Calculated properties

AlH₃Cl* → AlH₂Cl* + H*, Al/Cu-terminated θ-CuAl₂(101) by rev-vdW-DF2 (remark: this method puts whole depositions too far uphill) -> reaction energy with each species adsorbed separately -0.37 eV
elementary step CHCCCHO* + * → CHCCCH* + O* on Ir(100) by rev-vdW-DF2 (remark: not checked against measurements) -> reaction energy with each species adsorbed separately -0.41 eV
bare InAs(111)B surface in its (2×2) phase, reaction In(CH3)3(g) → In(CH3)2* + CH3* (dissociative adsorption) at two atoms of one trimer (bare As and bare As), 1.92 nm² cell by HSE06-D3(BJ)//r²SCAN+rVV10 (remark: not checked against measurements; other bonds change too) -> energy of reaction, from isolated reactants to product -0.66 eV
reaction Al(N(CH3)2)2(dmap)* → Al(N(CH3)2)(dmap)* + N(CH3)2* on Al-terminated Ni2Al3(10-11), dmap: 1-dimethylamino-2-propoxide by RPBE//rev-vdW-DF2 (remark: this method puts whole depositions too far uphill) -> reaction energy with each species adsorbed separately -0.66 eV
CH₃CH₂CH₂–H bond-breaking step CH₃CH₂CH₃* → CH₃CH₂CH₂* + H* on Al-terminated D023-ZrAl₃(110) by RPBE//rev-vdW-DF2 (remark: not checked against measurements) -> reaction energy with each species adsorbed separately 0.41 eV
Ru(0001), with a quarter layer of O in hcp hollows (2×2), etch step *Ru + *OH + HF(g) → *Ru-F + H2O(g) (HF turning OH into H2O; once the site has reacted with 1 HF), 1.01 nm² cell by r²SCAN+rVV10 (remark: not checked against measurements; other bonds change too) -> reaction energy from the separated reactants to the separated products, at the best site found 0.18 eV
amorphous HfSiO₄ network, reaction Si-O + HBr → Si-Br + H-O of one molecule with one Si-O bond, lowest found in a search over such bonds by r²SCAN on r²SCAN+rVV10 geometries (remark: the same calculation in r2SCAN+rVV10 missed its lab check on reaction energies; a learned potential made the glass; the search is unsure in glasses with a metal; the attacked bond doesn't fully break) -> energy of reaction from the separated gas molecule and glass, negative when energetically favored -0.08 eV
clean m-ZrO₂(001), etch step Br2(g) → Br (on 1 O) + Br (on 2 Zr), with the surface's O-Zr and Zr-O formed, and O-Zr and Zr-O parted (Br2 breaking its Br-Br bond), 1.07 nm² cell by HSE06-D3(BJ)//r²SCAN+rVV10 (remark: not checked against measurements; the surface is metastable, as it has a lower form) -> reaction energy referenced to the separated reactants -1.78 eV
reaction Al(CH3CH(CH2)CH3)(dmap)* → Al(CH3CH(CH2)CH3)* + dmap* on Al/Cu-terminated η2-CuAl(001) (axes b < c < a), dmap: 1-dimethylamino-2-propoxide by optB88-vdW//rev-vdW-DF2 (remark: this method puts whole depositions too far uphill) -> reaction energy with each species adsorbed separately 0.44 eV
clean CaO(100), ligand transfer O* + Hhfac → O-H* + hfac*, which hands hfac to a top Ca atom (originally bonded to 5 O), 1.37 nm² cell by RPBE//r²SCAN+rVV10 (remark: not checked against measurements) -> reaction energy referenced to the separated reactants -1.40 eV
C₂H₄* → CH₂CH* + H* on Si-terminated HfSi(210) (b < c < a) by r²SCAN+rVV10//rev-vdW-DF2 (remark: not checked against measurements) -> reaction energy with each species adsorbed separately -0.18 eV
otherwise unpassivated Ge(001)-(2×1), reaction CH2* → CH* + H* (decomposition of an adsorbed fragment; the group's H moves to a surface Ge atom that is two bonds from its site) bridging the two atoms of one dimer (Ge and Ge), 2.56 nm² cell by rev-vdW-DF2//r²SCAN+rVV10 (remark: not checked against measurements; the initial surface has a lower form; the surface rearranged as it relaxed) -> reaction energy to the product, at the best site found 0.70 eV
MoO₂I(a) → MoOI(a) + O(a) on the Si-terminated (110) face of Mo₅Si₃ by rev-vdW-DF2 (remark: this method puts whole depositions too far uphill) -> reaction energy with each species adsorbed separately -0.43 eV
the reaction CH3N(CH3)NH* → CH3N(CH2)NH* + H* on Pt(111) by rev-vdW-DF2 (remark: not checked against measurements) -> reaction energy with each species adsorbed separately 0.01 eV
Al(dmap)Cl₂(ads) → AlCl₂(ads) + dmap(ads) on Al-terminated NiAl(100), dmap: 1-dimethylamino-2-propoxide by r²SCAN+rVV10//rev-vdW-DF2 (remark: this method puts whole depositions too far uphill) -> reaction energy with each species adsorbed separately 0.37 eV
dissociation of adsorbed CCO into adsorbed C2 and O on O-precovered Mo(321) (18.9 O atoms per nm²), 1.11 nm² cell by rev-vdW-DF2 (remark: not checked against measurements; the surface itself rearranges; the layer rearranges into a lower form than its reference; an adsorbed state may be short-lived; the layer rearranges into a higher form than its reference, and a lower one may exist; the layer has a lower arrangement that the search missed; may include a further rebuilding of the surface) -> reaction energy with each species adsorbed separately 0.89 eV
reaction Hf(NH3)CpCl2* → Hf(NH2)CpCl2* + H* on Hf/N-terminated HfN(100) by optB88-vdW//rev-vdW-DF2 (remark: this method puts whole depositions too far uphill) -> reaction energy with each species adsorbed separately -1.92 eV
amorphous SiO2 with one OH group to six Si (modelled as Si36O75H6), reaction Si-OH + HBr → Si-Br + H2O of one molecule with one Si-OH bond, at one 1.62 Å bond picked for a low product, with the attacked Si bonded to 4 O, and the leaving O to 1 H and 1 Si at an angle of 118° to the bond by r²SCAN on r²SCAN+rVV10 geometries (remark: the same calculation in r2SCAN+rVV10 missed its lab check on reaction energies; the glass is a bond-switching model) -> reaction energy E_rxn (w.r.t. the isolated molecule and bare glass, by-product outgassed, negative if downhill) 0.30 eV
Si₃H₈* → SiH₃SiH₂* + SiH₃* on silicon-terminated tetragonal MoSi₂(112) with 5.6 preadsorbed I/nm², 1.24 nm² cell by rev-vdW-DF2 (remark: not checked against measurements; the surface itself rearranges; the layer rearranges into a higher form than its reference, and a lower one may exist; the search may have missed a lower arrangement of the layer) -> reaction energy with each species adsorbed separately 0.07 eV
decomposition of CH₃OH* to CH₂OH* + H* over Rh(211) in the presence of coadsorbed cyclopentadienyl (Cp) at 1.7 nm⁻², 1.78 nm² cell by optB88-vdW//rev-vdW-DF2 (remark: not checked against measurements; the search may have missed a lower arrangement of the layer) -> reaction energy with each species adsorbed separately -0.32 eV
the reaction SiH2I2* → SiHI2* + H* on Ni/Si-terminated NiSi(111) precovered with 7.8 Ni per nm², 1.16 nm² cell by RPBE//rev-vdW-DF2 (remark: not checked against measurements; the surface itself rearranges; an adsorbate has partly split; an adsorbed state may be short-lived; it may split as it lands) -> reaction energy with each species adsorbed separately 0.34 eV
reaction Co(Me-amd)* + O* → Co* + CH₃NC(CH₃)(O)NCH₃* on Co(0001), Me-amd: N,N'-dimethylacetamidinate by r²SCAN+rVV10//rev-vdW-DF2 (remark: this method puts whole depositions too far uphill) -> reaction energy with each species adsorbed separately 1.38 eV
elementary step PH₂* → PH* + H* at the Al/Ru-terminated (110) surface of RuAl by r²SCAN+rVV10//rev-vdW-DF2 (remark: not checked against measurements; the slab's lower magnetic state isn't used) -> reaction energy with each species adsorbed separately -0.39 eV
NiCl₂* + Zn* -> NiCl* + ZnCl* on Ni (111) by optB88-vdW//rev-vdW-DF2 (remark: this method puts whole depositions too far uphill) -> reaction energy with each species adsorbed separately 0.33 eV
SiCl₂CH₃* dissociation into CH₃* and SiCl₂* on the Si/Ti-terminated Ti₅Si₃(0001) surface by RPBE//rev-vdW-DF2 (remark: not checked against measurements; the program warned about an electronic state) -> reaction energy with each species adsorbed separately -0.30 eV
LaF₃ (0001), ligand transfer F* + SiI4 → I* + SiFI3, which hands I to a top La atom (originally bonded to 9 F), 1.33 nm² cell by HSE06-D3(BJ)//r²SCAN+rVV10 (remark: not checked against measurements; other bonds change too) -> reaction energy from the separated reactants to the separated products -0.80 eV, energy change from the separated reactants to the products as adsorbed, desorption not included -1.89 eV, product desorption energy 1.09 eV
reaction AlH(CH₃)₂* → Al(CH₃)₂* + H* on Al/Sc-terminated Al₃Sc(111) precovered with 3.0 (Cp) per nm², 2.03 nm² cell by rev-vdW-DF2 (remark: this method puts whole depositions too far uphill; the surface itself rearranges; may include a further rebuilding of the surface) -> reaction energy with each species adsorbed separately -0.25 eV
CHCCHCHCHC* dissociation into CHCCH* and CHCHC* on the N/Ti-terminated TiN(100) surface by optB88-vdW//rev-vdW-DF2 (remark: not checked against measurements) -> reaction energy with each species adsorbed separately 1.04 eV
β-Si3N4(0001) with 6.0 NH2 and 6.0 NH per nm², etch step (*N)2(*NH)SiH + HCl(g) → (*N)2(*NH)SiCl + H2(g) (HCl replacing H), 1.50 nm² cell by rev-vdW-DF2//r²SCAN+rVV10 (remark: not checked against measurements) -> reaction energy from separated reactants to separated products -1.00 eV, energy of reaction from infinitely separated reactants to surface-bound products prior to desorption -1.06 eV, desorption energy of the gas-phase product 0.06 eV
Ta(CH₃O)₃(NH₂)* + CH₃O* formation from Ta(CH₃O)₄(NH₂)* on the (10-11) plane of ε-TaN with a terminating N layer by RPBE//rev-vdW-DF2 (remark: this method puts whole depositions too far uphill; a bond is so stretched that an adsorbate may be little more than its pieces) -> reaction energy with each species adsorbed separately -1.51 eV
decomposition of adsorbed SiHCl₃ to adsorbed SiHCl₂ and adsorbed Cl on silicon-terminated C54 TiSi₂(111) with 5.9 preadsorbed iodine atoms per square nanometer, 1.36 nm² cell by rev-vdW-DF2 (remark: not checked against measurements; the surface itself rearranges; an adsorbed state may be short-lived; the layer has a lower arrangement that the search missed) -> reaction energy with each species adsorbed separately 0.16 eV
a-Si₂N₂O with coverages of 1.7 nm⁻² for NH₂, 3.4 nm⁻² for OH and 3.4 nm⁻² for NH, etch step (*NH)(*O)SiF2 + HF(g) + NH3(g) → (*NH)SiF3 + *OH + NH3(g) (HF breaking the Si-O back bond, with NH3 as the proton's relay; once the site has reacted with 1 HF), at the Si that starts bonded to F at 1.58, F at 1.60, O at 1.62 and N at 1.68 Å, whose 1.62 Å bond breaks, 1.18 nm² cell by r²SCAN+rVV10 (remark: not checked against measurements; one patch of a glass that a learned potential made; one site of one small amorphous model; the surface is metastable, as it has a lower form) -> reaction energy from separated reactants to separated products at the most favorable site found -0.74 eV